Calculated properties

- tetragonal ZrRu$_{2}$IrB (space group P4/mmm, no. 123): r2SCAN electron occupation of the 4d subshell per zirconium atom 2.7, E$_{F}$-referenced center of mass of the occupied Zr 4d partial DOS -2.91 eV, electron occupation of the 4d subshell per ruthenium atom 7.3, E$_{F}$-referenced center of mass of the occupied Ru 4d partial DOS -2.77 eV, electron occupation of the 5d subshell per iridium atom 7.8, E$_{F}$-referenced center of mass of the occupied Ir 5d partial DOS -3.66 eV